tetragonal strontium stannate, -3.6% strain along the [110] axis, no transverse cell relaxation / rigid-ion Morse (force field) / strain energy per atom: 15.89 meV atom⁻¹ / σ (uniaxial, tension positive): -11.14 GPa
Ti₃V₂Si₄ in P2₁/c, ε_biax = +1.5% in the (001) plane / PET-OMat-S (machine-learned potential) / strain energy per atom: 6.455 meV atom⁻¹ / average in-plane normal stress (+ tensile, − compressive): 4.625 GPa
anhydrous phase B (Mg₁₄Si₅O₂₄), ε_biax = +1% in the (001) plane / r²SCAN / strain energy per atom: 2.093 meV atom⁻¹ / average in-plane normal stress (+ tensile, − compressive): 3.392 GPa
barium zincate in P3₁21, ε_biax = -1.6% in the (101̄0) plane / PBEsol / strain energy per atom: 3.523 meV atom⁻¹ / average in-plane normal stress (+ tensile, − compressive): -2.051 GPa
strontium hexaboride in Pm3̄m, -2.25% axial strain in the [110] direction / AM05 / strain energy per atom: 3.606 meV atom⁻¹ / σ (uniaxial, tension positive): -4.960 GPa
CdNiF₆ in R3̄, +2% axial strain in the [0001] direction / r²SCAN / strain energy per atom: 0.693 meV atom⁻¹ / σ (uniaxial, tension positive): 1.085 GPa
PdCoFe₂ in Cmmm, ε_biax = +1.5% in the (001) plane / PBEsol (remark: doubtful) / strain energy per atom: 5.187 meV atom⁻¹
Sn₃Cu₂AuPd₆ in Pmmm, ε_biax = -0.75% in the (010) plane / SevenNet-0 (machine-learned potential) / strain energy per atom: 0.743 meV atom⁻¹ / average in-plane normal stress (+ tensile, − compressive): -0.990 GPa